At the optB88-vdW level, the (1 0 0) facet of rutile molybdenum dioxide [P4₂/mnm, no. 136] (4.7 Å thick layer) (remark: doubtful) shows an electron work function of 4.67 eV. When MoO2 (P21/c) is measured, the work function is 5.9 eV (photoemission spectroscopy).